Simulation summary

orthorhombic Zn3S2Te (Imm2), neutral V_Te defect, simulation box of 30 atoms
functional: DFT-HSE06
computed maximum gap around the Fermi energy: 2.519 eV
computed E_gap (HOMO-LUMO): 2.519 eV